{"compound": "LiAgPbTe2", "space_group": "P3m1, #156", "system": "gap: HSE06, wavelength: 365, period: 100, width: 30, height: 150", "method": "r2SCAN with the gap of HSE06, with independent particles", "index of refraction of the film at 365 nm": 3.56, "imaginary refractive index k of the film at 365 nm": 2.95}
{"compound": "Mo2AlGe3", "space_group": "C2, #5", "system": "gap: HSE06, wavelength: 365, period: 100, width: 30, height: 150", "method": "r2SCAN, with independent particles", "index of refraction of the film at 365 nm": 4.05, "imaginary refractive index k of the film at 365 nm": 2.48}
{"compound": "cubic perovskite SrTcO3", "system": "gap: own, wavelength: 365, period: 100, width: 30, height: 150", "method": "r2SCAN, with independent particles", "index of refraction of the film at 365 nm": 1.98, "imaginary refractive index k of the film at 365 nm": 0.36}
{"compound": "SnGe3Si4", "space_group": "I-42m", "system": "gap: own, wavelength: 365, period: 100, width: 30, height: 150", "method": "r2SCAN, with independent particles", "index of refraction of the film at 365 nm": 4.60, "imaginary refractive index k of the film at 365 nm": 2.25}
{"compound": "TaGeSb", "space_group": "P4/nmm, #129", "system": "gap: HSE06, wavelength: 365, period: 100, width: 30, height: 150", "method": "PBEsol, with independent particles", "index of refraction of the film at 365 nm": 3.91, "imaginary refractive index k of the film at 365 nm": 2.93}
{"compound": "Sc3TiRh4SbTe3", "space_group": "P-42m", "system": "gap: HSE06, wavelength: 365, period: 100, width: 30, height: 150", "method": "r2SCAN with the gap of HSE06, with independent particles", "index of refraction of the film at 365 nm": 3.65, "imaginary refractive index k of the film at 365 nm": 2.50}
{"compound": "LiScRhSb", "space_group": "F-43m, #216", "system": "gap: HSE06, wavelength: 365, period: 100, width: 30, height: 150", "method": "PBEsol with the gap of HSE06, with independent particles", "index of refraction of the film at 365 nm": 3.63, "imaginary refractive index k of the film at 365 nm": 2.25}
{"compound": "Y3HfInAlSi4", "space_group": "Pm, #6", "system": "gap: HSE06, wavelength: 365, period: 100, width: 30, height: 150", "method": "r2SCAN, with independent particles", "index of refraction of the film at 365 nm": 2.86, "imaginary refractive index k of the film at 365 nm": 3.11}